Q: What does DFT (PBEsol) give for anti-CdI2-type Ta2C?
A: The average DOS within approximately ±0.2 eV of the Fermi level is 0.232 states/eV per atom, the avg. Fermi velocity vF is 4.414 10⁵ m/s, the intraband plasma frequency ωp (isotropic average) is 3.588 eV, the basal-plane Drude plasma energy ħω_p is 3.457 eV, the ħω_p,c is 3.838 eV and the directionally averaged resistivity–mean free path product is 22.70 10⁻¹⁶ Ω m².

Task: estimate the DFT (LDA) result for Al2BSb3 (P3m1).
Answer: average DOS within approximately ±0.2 eV of the Fermi level 0.036 states/eV per atom

Task: estimate the PBE+SOC result for alpha-Sn (Fd-3m) (biaxial ε∥ = +1.5%, (001) plane).
Answer: average DOS within approximately ±0.2 eV of the Fermi level 0.077 states/eV per atom

Task: estimate the DFT (PBEsol) result for NbO (Pm-3m).
Answer: average DOS within approximately ±0.2 eV of the Fermi level 0.373 states/eV per atom, arithmetic mean of the Voigt and Reuss shear moduli 162.0 GPa, E_VRH 403.8 GPa, C11 589.6 GPa, C12 102.5 GPa and C44 122.7 GPa

Q: What does BLYP give for the W-Ta compound WTa2 (P-3m1)?
A: The average DOS within approximately ±0.2 eV of the Fermi level is 1.035 states/eV per atom and the avg. Fermi velocity vF is 4.428 10⁵ m/s.

Task: estimate the WC result for hexagonal close-packed Lu ([0001] axis strained uniaxially by -2%).
Answer: average DOS within approximately ±0.2 eV of the Fermi level 1.494 states/eV per atom and avg. Fermi velocity vF 3.575 10⁵ m/s

Q: What does DFT (PBEsol) give for rock salt YSe (Fm-3m)?
A: The average DOS within approximately ±0.2 eV of the Fermi level is 0.490 states/eV per atom, the avg. Fermi velocity vF is 8.539 10⁵ m/s, the intraband plasma frequency ωp (isotropic average) is 6.534 eV and the directionally averaged resistivity–mean free path product is 10.39 10⁻¹⁶ Ω m².

Q: What does DFT (PBE) give for NaTl-type LiZn (Fd-3m)?
A: The average DOS within approximately ±0.2 eV of the Fermi level is 0.302 states/eV per atom and the avg. Fermi velocity vF is 10.34 10⁵ m/s.

Task: estimate the vdW-DF-C09 result for the Y-Ga compound YGa2 (P6/mmm) (pressure: 1 GPa).
Answer: average DOS within approximately ±0.2 eV of the Fermi level 0.444 states/eV per atom and avg. Fermi velocity vF 6.051 10⁵ m/s

Q: What does WC give for lutetium palladium germanide (LuPdGe) (P63mc)?
A: The average DOS within approximately ±0.2 eV of the Fermi level is 0.532 states/eV per atom.

Q: What does DFT (LDA) give for omega-phase Ti (pressure: 3 GPa) (remark: doubtful: the average over energy may be far from the value at the Fermi level itself, and can even change the other way)?
A: The average DOS within approximately ±0.2 eV of the Fermi level is 0.959 states/eV per atom.

Task: estimate the revPBE result for cubic ZrN.
Answer: average DOS within approximately ±0.2 eV of the Fermi level 0.328 states/eV per atom and avg. Fermi velocity vF 10.31 10⁵ m/s